First-principles data

## WMo₈ (I4/mmm)
PET-OMat-S (machine-learned potential) results
mean atomic volume: 16 Å^3/atom

## ScHf₃C₂Te₂ (P3m1)
MACE-MPA-0 (machine-learned potential) results
mean atomic volume: 18 Å^3/atom

## Co4Pt (I4/m), spins parallel
GGA-PBEsol results
mean atomic volume: 11 Å^3/atom

## PdPtSe₂O₆ (P1̄), -3% strain applied along the [001] axis
r²SCAN+rVV10 results
mean atomic volume: 15 Å^3/atom